[PBEsol at r2SCAN's lattice] wurtzite GaN, Li–Mn complex (LiGa–MnGa), charge -1, Cs symmetry, local vibrational mode: the highest of 7, mostly of atoms other than the defect's Li (remark: may lie within the host's longitudinal optical band): mode frequency (harmonic) = 761 1/cm
[r2SCAN+rVV10] BiSbTe3 (P2/m), Li in an interstitial position (Li(i)), ordered alloy: Q_Bader(Li), q = +1 = 0.89 e
[PBEsol on HSE06 geometries] rutile TiO2 (P42/mnm), Rh on Ti's site, charge +2, spin 3/2, about C2 symmetry, nucleus: O with 3 Ti at 1.94 to 1.99 Å, 3.44 Å from the atom with the most spin, mean of 2 alike (remark: the ground state is unsure): isotropic part of the ¹⁷O hyperfine tensor = -1.17 MHz, anisotropic part b of the ¹⁷O hyperfine interaction (A∥ = a_iso + 2b) = -2.39 MHz, ∫(ρ↑ − ρ↓) dV over the atom's Voronoi cell = 0.047 electrons
[HSE06 ΔSCF on r2SCAN geometries] amorphous In-Ga-Zn oxide (In:Ga:Zn = 5:1:3), In atom (with a share of the trapped electrons; neighbours O at 2.12, 2.14 and 2.16 Å; nearest metal Zn at 2.54 Å; 2.86 Å from the defect) at interstitial H (charge -1; as a hydroxyl; nearest metals Zn at 2.3 Å, In at 2.6 Å, Ga at 2.8 Å, In at 2.9 Å and Zn at 3.0 Å) (remark: not checked against measurements; a learned potential made the glass; it may ionize in a larger cell; metals trap two of the electrons, and in HSE06 such forms are almost never as stable as charge +1; without the cell's charged background, about 0.2 eV higher per unit of positive charge): indium 3d core-level binding energy minus its mean value in the film without defects = -0.55 eV
[RPBE on r2SCAN geometries] an extra Re atom in amorphous Ni50Zr50, relaxed from the largest voids, mean over sites (remark: not checked against measurements; a learned potential made the glass; some hops end in hardly any well; other atoms move most in some hops): E_sol at the TS of the minimum-barrier hop (vs. bulk Re) = 1.40 eV
[transition-state theory with Eckart tunneling on r2SCAN-D4//ωB97X-D3(BJ)] NbF3I2 + HI → NbF2I3 + HF (gas-phase protonolysis) (remark: the same calculation in ωB97M-V missed its lab check on rates): log10 k at 100 °C (high-pressure limit, k in cm³ molecule⁻¹ s⁻¹) = -18.2, log10 k at 200 °C (high-pressure limit, k in cm³ molecule⁻¹ s⁻¹) = -17.3, log10 k at 300 °C (high-pressure limit, k in cm³ molecule⁻¹ s⁻¹) = -16.6, log10 k at 400 °C (high-pressure limit, k in cm³ molecule⁻¹ s⁻¹) = -16.2
[ωB97M-V/C-PCM//B3LYP-D4] breaking of the Y-O bond in a cluster model of Y2O3, Y(OH)2(H2O)-OY(OH)2(H2O), by HF with H3O⁺ participation in the aqueous phase, extra explicit H2O: 3, etchant: 1 mol/L, preassociated, pathway: metal binds incoming ligand first (remark: this method missed its lab check; the metal has fewer neighbors than in many solids, so may react far more easily than its film; the metal may hold too few waters; ωB97M-V's barriers on metals are below measured ones; forms with a further bridge, which can be much lower, were left out): overall free-energy barrier ΔG‡ (25 °C, largest climb from the reactants or any earlier minimum) = 55.3 kJ mol⁻¹, per-bond log10 TST rate (rate in s⁻¹) for 1 M preassociated etchant at T = 25 °C = 3.1
[LDA on r2SCAN+rVV10 geometries] (001)-oriented polar orthorhombic Hf0.5Zr0.5O2 (space group Pca2_1) between short-circuited oxygen-terminated IrO2(100) electrodes, 8 cation planes thick, ordered alloy, rutile IrO2 strained to fit the film, abrupt single-domain model, polarization counted from cubic fluorite, with 1/2 O added and 1/2 H added for each outermost cation at its top interface, polarized toward the top interface (remark: not checked against measurements; the reference film became distorted at an interface; includes any change in the interface's reconstruction): stoichiometric-to-hydroxylated interface energy change, referenced to O2 and H2 at 0 K, uncorrected = -2.88 eV per OH added
[HSE06] alpha-quartz SiO2 (P3221), Zr on Si's site next to interstitial F, charge 0, spin 1/2, about C1 symmetry, nucleus: F with 1 O at 2.05 Å, 1 Zr at 2.07 Å and 1 Si at 2.34 Å, part of the defect, 2.05 Å from the atom with the most spin (remark: in a test radical the isotropic part was over 25% off the all-electron value): Fermi contact hyperfine constant for ¹⁹F = 296 MHz, ¹⁹F dipolar hyperfine coupling T (A∥ = A_iso + 2T) = 438 MHz
[ωB97M-V/SMD//B3LYP-D4] the second transition state in the aqueous cleavage of the Si-O bond of Si(OH)3-OAs(OH)2 (a cluster model of arsenic-doped oxide) by H2F3⁻, 3 further explicit waters, etchant at 1 mol/L, associative path; at this point: H transfer: Wiberg bond index of the Si–O bond to the leaving group = 0.47, intrinsic atomic orbital (IAO) charge on the Si center = 1.91 e, IAO charge on the leaving O = -0.85 e
[rev-vdW-DF2] (CH3)3CNH2 on Ru(0001) with preadsorbed ethylbenzene (1.3 molecules/nm²), 1.59 nm² cell, PhEt: ethylbenzene (remark: this method missed its lab check on clean surfaces): surface binding energy of the adsorbate, E_b (negative if bound) = -1.19 eV
[r2SCAN+rVV10//rev-vdW-DF2] the reaction MoCp2* → Mo(cyclo[CCHCHCHCH])(Cp)* + H* on Si-terminated hexagonal MoSi2(10-11) (remark: the same calculation in rev-vdW-DF2 missed its lab check; the surface itself rearranges; a lower path, on which other bonds change too, may exist; a much lower path may exist): forward barrier E_a,fwd, referenced to the adsorbed reactant = 1.77 eV
[r2SCAN+rVV10] a 4-atom Zn cluster on bare β-Si3N4(0001), lowest form found, unreacted with the surface (remark: this method missed its lab check; the intact adatom is only metastable; the surface is metastable, as it has a lower form): per-atom dissociation energy of the supported cluster into isolated adatoms = 0.16 eV, detachment energy of one atom to an isolated adatom = -0.67 eV
[r²SCAN] V_Si near the interface of SiO2 on strain-relaxed Si0.5Ge0.5(001), 4.9 Å deep in Si0.5Ge0.5 from interface 2, site coordinated by 2 Ge and 2 Si (remark: one site in one model; shallow levels aren't counted; the defect moves or rebonds away from this site; its rebonding leaves an atom further out short of a bond): stable charge state at the VBM of Si0.5Ge0.5 = 0.00 e, most stable defect charge when the Fermi energy is at the bottom of the Si0.5Ge0.5 conduction band = -2 e
[RPBE//r2SCAN+rVV10] H-saturated Si(100)-2×1 (two H per dimer, one on each Si), reaction Si-H* + Sn(iPr)(NMe2)3 → Si-Sn(iPr)(NMe2)2* + HNMe2 (ligand exchange on a hydrogen-ended surface), periodic cell with a 1.18 nm² cross section (remark: not checked against measurements): E(pre-reaction complex) − E(surface) − E(gas-phase reactant) = 0.53 eV, overall reaction energy ΔE (isolated reactants → isolated products) = -0.11 eV, net energy change from isolated reactants to isolated products at the most favorable site examined = -0.22 eV, energy of the adsorbed products relative to the separated reactants, prior to desorption = 1.16 eV
[r2SCAN+rVV10//rev-vdW-DF2] AlH3F on Al/Ru-terminated RuAl(110) (remark: the same calculation in rev-vdW-DF2 missed its lab check; the slab's lower magnetic state isn't used): formation energy E_f with respect to solid aluminum and gaseous HF and H2 = -4.28 eV
[PBEsol on HSE06 geometries] SiO2/4H-SiC (polar faces), interstitial C (charge +2; 6.8 Å into the 4H-SiC from the interface at the Si face (0001) of 4H-SiC; nearest its centre are C at 0.0 Å, C at 1.3 Å and Si at 1.9 Å) in a stack (remark: atoms' shifts narrowly missed their lab check; one small model of the interface): initial-state ΔBE(C 1s) due to the defect (single atom, lower ΔBE of 2 site types 3.1 Å from defect center) = 0.88 eV, defect-induced C 1s core-level binding energy shift (initial-state approximation, mean of 2 atoms at 3.1 Å from the defect centre, higher-valued of 2 groups there) = 0.95 eV, initial-state ΔBE(Si 2p) due to the defect (avg. of 2 atoms, 3.1 Å from defect center) = 0.71 eV, defect-induced C 1s core-level binding-energy shift without final-state effects, for an individual atom 3.2 Å from the defect centre = 1.04 eV, defect-induced Si 2p core-level binding-energy shift without final-state effects, for an individual atom 3.5 Å from the defect centre = 0.70 eV
[HSE06] Si2N2O (Cmc21), N–O complex (NO–ON), charge -1, spin 1/2, about C1 symmetry, nucleus: O with 2 Si at 1.61 to 1.63 Å, 1.61 Å from the atom with the most spin (remark: this charge is never the stable one): isotropic part of the ¹⁷O hyperfine tensor = -36.1 MHz, anisotropic part b of the ¹⁷O hyperfine interaction (A∥ = a_iso + 2b) = -14.6 MHz, oxygen-17 quadrupole coupling constant (QCC) = -4.55 MHz, EFG asymmetry parameter η = 0.46, ∫(ρ↑ − ρ↓) dV over the atom's Voronoi cell = 0.087 electrons, s-projected spin magnetization within the atom's PAW sphere = 0.004 electrons
[rev-vdW-DF2] CH2CH2OH adsorbed on the MeCp-precovered Ir(111) surface (1.9 MeCp/nm²), simulation cell of 1.61 nm² in the surface plane (remark: this method missed its lab check on clean surfaces): formation energy (gas-phase references: CH4, H2O, H2) = 1.37 eV
[HSE06 on r2SCAN geometries] non-crystalline In-Zn oxide of metal composition In:Zn = 1:1, Zn atom (bonded to 4 O; 3.48 Å from the defect) at an O vacancy with one H 2.2 Å away (charge -1; as H on metal; the missing O was bonded to 2 In and 1 Zn; the metals nearest to the vacant site are In at 1.6 Å, In at 1.8 Å, Zn at 2.3 Å, In at 3.2 Å and In at 3.3 Å) (remark: such values missed their lab check; a learned potential made the glass; the structure isn't a minimum in HSE06; it may ionize in a larger cell; metals trap two of the electrons, and in HSE06 such forms are almost never as stable as charge +1): C_Q(⁶⁷Zn) = -24.1 MHz
[r²SCAN] non-crystalline In-Ga oxide of metal composition In:Ga = 3:1, O atom (bonded to 3 In at 2.03 to 2.16 Å), pristine, quenched model 6 (remark: such values missed their lab check; a learned potential made the glass): ¹⁷O C_Q = 5.89 MHz, EFG asymmetry parameter η = 0.30
[PBEsol with a finer k-mesh on r2SCAN+rVV10 geometries] (001)-oriented polar orthorhombic Hf0.5Zr0.5O2 film (space group Pca2_1) between two short-circuited TiC(110) electrodes, 8 cation planes thick, ordered alloy, rock-salt TiC strained to fit the film, single domain, polarization counted from cubic fluorite (remark: the same calculation in r2SCAN+rVV10 missed its lab check; an electrode reconstructed; an interface reacted; includes any change in the interface's bonding): electron barrier change ΔΦ_n upon polarization switching (away from the electrode minus toward it) = 0.51 eV
[optB88-vdW//rev-vdW-DF2] reaction ZrF4(g) + 4 SiH2I2(g) → ZrSi2(s) + 2 SiF2(g) + 4 H2(g) + 8 I(g) (remark: this method missed its lab check, putting depositions too far uphill): reaction energy from total electronic energies = 16.28 eV, reaction free energy at 200 °C with each gas at 1 bar = 11.68 eV, reaction free energy at 300 °C with each gas at 1 bar = 10.75 eV, reaction free energy at 400 °C with each gas at 1 bar = 9.81 eV
[HSE06] monoclinic HfO2 (P21/c), Mg on Hf's site next to Ti on Hf's site, in its lowest form at each charge (remark: the pair may not be bound; the supercell may bias an open shell's anisotropy; not checked against measurements): lowest principal value of the defect elastic dipole, q = -3, Fermi energy at the valence-band maximum (expansion positive) = -4.9 eV, second-largest principal value of the elastic dipole tensor P_ij at q = -3 with the Fermi level at the valence band edge (positive sign for expansion) = -2.7 eV, largest principal value of the elastic dipole tensor in charge state -3 with the Fermi level at the VBM (positive for lattice expansion) = 9.6 eV
[PBE0-D3(BJ)/SMD//B3LYP-D4] the aqueous cleavage of the Si-Si bond of SiH(OSiH3)(SiH3)-SiH3 (a cluster model of silicon's native oxide) by water (helped by NH3), 3 further explicit waters, etchant at 1 mol/L, an alternative to the lowest path found, associative path (remark: this method missed its lab check): overall free-energy barrier ΔG‡ (25 °C, largest climb from the reactants or any earlier minimum) = 60.4 kJ mol⁻¹
[r²SCAN] an extra Ge atom in amorphous SiOCN with 11% H, charge +1, Fermi level at mid-gap, mean over cells' lowest sites (remark: not checked against measurements; the glass is a bond-switching model): formation energy in the Ge-rich limit (bulk Ge reference) = 2.79 eV, dissolution energy with respect to a free Ge atom = -1.08 eV
[r²SCAN] non-crystalline In-Ga oxide of metal composition In:Ga = 1:2, Ga atom (bonded to 4 O at 1.84 to 1.88 Å), pristine, quenched model 5 (remark: such values missed their lab check; a learned potential made the glass; the sign means little, as η is near 1): ⁷¹Ga QCC (C_Q) = 14.0 MHz, EFG asymmetry parameter η = 0.99
[B3LYP-D4/C-PCM] aqueous H2O2 oxidation of Si–H in SiH2(SiH3)-H with NH3 present, a cluster model of Si, 3 extra explicit H2O, preassociated etchant at 1 mol/L, multistep oxidation (remark: this method missed its lab check): Gibbs free energy rise ΔG (25 °C, between the two barrier-defining points of ωB97M-V) = 108.1 kJ mol⁻¹
[RPBE on r2SCAN geometries] AlOs (Pm-3m), Au diffusing by the vacancy mechanism, Al sublattice, paired with V_Al, rich limits at the elemental references or the onset of spontaneous vacancy formation, other compounds not considered (remark: the same calculation in r2SCAN missed its lab check; a lower, disordered structure isn't counted; an upper bound; diffusion in real samples may be far faster): Os-rich activation energy for diffusion via equilibrium vacancies = 5.28 eV, Al-rich activation energy for diffusion via equilibrium vacancies = 6.01 eV
[r²SCAN] In-Ga-Zn oxide (amorphous, 1:4:1 metal atomic ratio), O atom (bonded to 3 Ga; 2.53 Å from the defect) at interstitial H (charge +1; as a hydroxyl; nearest metals Ga at 2.5 Å, Ga at 2.5 Å, Ga at 2.8 Å, Ga at 2.8 Å and In at 3.0 Å) (remark: such values missed their lab check; a learned potential made the glass): ¹⁷O C_Q = 5.61 MHz, EFG asymmetry parameter η = 0.32
[rev-vdW-DF2] the reaction Ni(CH2CHCH2)(Cp)* → Ni(CH2CHCH2)* + (Cp)* on Si-terminated NiSi2(111) precovered with 5.2 CH3 per nm², 1.15 nm² cell (remark: this method missed its lab check on clean surfaces' barriers; DFT didn't follow the whole path; the clean surface's value is doubtful; it binds differently on the clean surface): ΔE_a,app (covered − clean), with gas-phase reference states = 1.29 eV
[r²SCAN] MgO (Fm-3m), Ni dopant on a Mg site (NiMg), μ_tot(q = +1) = 1 μB, μ_tot(q = 0) = 2 μB (remark: such energies were too low in their lab check): photon energy of vertical emission on electron capture at charge +1, if radiative = 3.61 eV, vertical photoionization energy for hole emission from charge state +1 = 2.09 eV